Calculated properties

Crystal; Symmetry; System; Theory; Remark; ¹³⁹La isotropic hyperfine coupling constant [MHz]; Lanthanum-139 axial hyperfine parameter b (with A∥ = a + 2b) [MHz]
hexagonal La2O3; P-3m1; Mn on La's site, charge 0, spin 2, about C1 symmetry, nucleus: La with 7 O at 2.36 to 2.75 Å, 4.03 Å from the atom with the most spin, mean of 2 alike; r2SCAN on HSE06 geometries; "hardly checked against measurements for such a metal; the isotropic part lacks core polarization"; 3.23; 0.49